First-principles data

Q: What does r2SCAN with HSE06 band edges give for a Na_In center in ordered In₀.₂₅Al₀.₇₅P [P-43m] (ordered phase of the alloy, optimal growth conditions for incorporation, chemical potentials of -0.73 eV (Na) and -0.47 eV (In) relative to their elemental references) (remark: not checked against measurements)?
A: The defect formation energy of the +1 charge state for E_F at the valence band edge is 2.73 eV, the defect formation energy of the 0 charge state for E_F at the valence band edge is 3.10 eV, the defect formation energy of the -1 charge state for E_F at the valence band edge is 3.91 eV, the defect formation energy of the -2 charge state for E_F at the valence band edge is 5.06 eV and the defect formation energy E^f for a mid-gap Fermi level is 2.66 eV.

Q: What does r2SCAN with HSE06 band edges give for a Mn_Zr center in orthorhombic PbZrO₃ (dopant-favourable growth limit, (Δμ_Mn, Δμ_Zr) = (-4.33, -9.04) eV with respect to the elements) (remark: not converged with the cell's size; not checked against measurements)?
A: The defect formation energy of the +3 charge state for E_F at the valence band edge is -0.32 eV.

Task: estimate the r2SCAN with HSE06 band edges + a polaron self-interaction correction result for Sr on Mg's site in MgAl2O4 spinel [Fd-3m] (in the growth that favours it most, with chemical potentials relative to the elements of -5.35 eV for Sr and -4.89 eV for Mg) (remark: not checked against measurements).
Answer: defect formation energy of the +1 charge state for E_F at the valence band edge 1.44 eV

Q: What does r2SCAN with HSE06 band edges give for Ru on Ge's site in diamond-cubic Ge [Fd-3m] (in the growth that favours it most, with chemical potentials relative to the elements of -0.82 eV for Ru and 0 eV for Ge) (remark: an unsure finite-size correction; the defect may not keep this charge in a larger cell; not checked against measurements)?
A: The defect formation energy of the -3 charge state for E_F at the valence band edge is 5.08 eV.

Q: What does r2SCAN with HSE06 band edges give for a Li_Zr center in ZrSiO₄ [I4₁/amd] (dopant-favourable growth limit, (Δμ_Li, Δμ_Zr) = (-3.11, -9.26) eV with respect to the elements) (remark: not checked against measurements)?
A: The defect formation energy of the 0 charge state for E_F at the valence band edge is 7.87 eV and the defect formation energy of the -1 charge state for E_F at the valence band edge is 8.56 eV.

Q: What does r2SCAN+rVV10 with HSE06 band edges + a hydrogenic model with r2SCAN's band mass give for a Ba_Bi center in rhombohedral Bi₂Te₃ (dopant-favourable growth limit, (Δμ_Ba, Δμ_Bi) = (-3.95, -0.28) eV with respect to the elements) (remark: not checked against measurements)?
A: The defect formation energy of the 0 charge state for E_F at the valence band edge is 1.34 eV.

Q: What does r2SCAN with HSE06 band edges + a hydrogenic model with r2SCAN's band mass give for a Kᵢ center in ordered AlSb₀.₁₂₅As₀.₈₇₅ [F-43m] (atomically ordered alloy, growth limit most favourable to defect formation, potassium chemical potential of -0.95 eV measured from the element) (remark: a lower state may be missing; not checked against measurements)?
A: The defect formation energy of the 0 charge state for E_F at the valence band edge is 4.07 eV.

Q: What does r2SCAN+rVV10 with HSE06 band edges give for an Ag_Sb center in stibnite Sb₂S₃ (Wyckoff position 4c, coordinated by 6 S at an average distance of 2.84 Å, most favourable growth conditions, Δμ_Ag = -0.23 eV and Δμ_Sb = -0.76 eV relative to the elemental phases) (remark: not checked against measurements)?
A: The defect formation energy of the +1 charge state for E_F at the valence band edge is 0.66 eV, the defect formation energy of the -1 charge state for E_F at the valence band edge is 1.43 eV and the defect formation energy of the -3 charge state for E_F at the valence band edge is 4.00 eV.